First-principles data

TiTaC2 (I41/amd), Si substituting for C, 1 in 16 by DFT (LDA) (remark: doubtful: it includes the strain energy of another functional's geometry) => energy of substitution 3.67 eV
monoclinic MgCd3Hf4Pt6 (Pm) by PET-MAD-S 1.6 (machine-learned potential) => speed of sound (shear waves, polycrystal) 1.514 km s⁻¹, θD from the mean sound velocity 190.9 K
monoclinic AcAlS3 (C2/m), Te-for-S substitution (Te(S)) (next to 2 Al), 1 in 18 by HISS => calculated largest Eg near the Fermi energy 2.897 eV, calculated electronic gap between occupied and empty levels 2.897 eV
SiSbSe3 (R-3), sheet, 1 layer by HSE06+D3 => calculated band-gap energy 1.70 eV
cubic TiAgCu4 (F-43m), neutral Ag on the Cu site (Ag(Cu)), 24-atom cell by DFT (LDA) => electronic density of states near the Fermi level (within about 0.4 eV) 0.607 states/eV per atom
(110)-oriented tetragonal RhAu2Zn3 surface (P4/mmm), 4.3 Å film by GAM (remark: doubtful: it includes the strain energy of another functional's geometry) => surface energy per unit area 0.99 J/m^2
triclinic BaCuO4 (P-1) by hybrid DFT (HSE06) => calculated band-gap energy 2.36 eV
monoclinic CsTlIn2I4 (P2/m), Rb-for-Cs substitution (Rb(Cs)), 1 in 4 by DFT (r2SCAN) => energy of substitution 0.00 eV